Within PBEsol ΔSCF on HSE06 geometries, a C atom (bonded to 3 Si at 1.86 to 1.95 Å and 1 P at 1.89 Å; bonded to the added P; 1.4 Å into the 4H-SiC from the interface at the Si face (0001) of 4H-SiC) at a Si dangling bond (backed by three C) with P in place of the Si (charge 0; 0.6 Å into the 4H-SiC from the interface at the Si face (0001) of 4H-SiC) in a stack of SiO2 on the polar faces of 4H-SiC (remark: atoms' shifts narrowly missed their lab check; one small model of the interface) is found to have a C 1s core-level shift relative to the same atom in the defect-free structure of 0.39 eV, an initial-state component of the C 1s CLS vs. the same atom in the defect-free cell of 0.53 eV and a final-state relaxation contribution to the C 1s BE shift vs. the same atom with no defect of -0.14 eV. The reaction Hf* + 4 F* + 3 Ga(NMe2)3(g) → Hf vacancy + HfF(NMe2)3(g) + 3 GaF(NMe2)2(g) at a top Hf atom (originally bonded to 6 F) on HfF₄(1̄11) slab (1.78 nm^2 surface supercell) was studied in RPBE//r²SCAN+rVV10 (remark: r2SCAN+rVV10 missed its lab check on which materials etch), where its energy of the overall reaction per atom removed equals 2.19 eV.